Calculated properties

[HSE06] CoCN2 [P63/mmc, no. 194], -3% (0001) biaxial strain, out-of-plane dimension fixed (remark: without LO-TO splitting): highest zone-center phonon frequency = 2083 cm⁻¹
[r2SCAN] CuHg2InTe4 [Cm, no. 8], (010) in-plane biaxial strain of +1.2%: longest distance from Hg to its first shell of neighbours = 2.905 Å, strain normal to the (010) plane = -1.027 %
[LDA] ZnHg2SSe2 [Cmc21]: computed band gap = 0.00 eV
[optPBE-vdW] CsNaZnS2 [C2/c, no. 15]: volume = 27.1 Å³ per atom